Calculated properties

Cu-for-Si substitution at the Σ9 (221)[1-10] symmetric tilt grain boundary in CaF2-structured CoSi2, Si substitutional site, 2.0 Å off the boundary plane, 1 solute/1.27 nm²; r²SCAN (remark: not checked against measurements); segregation energy E_seg (zero: solute substituting in bulk CoSi2, negative: bound): -0.61 eV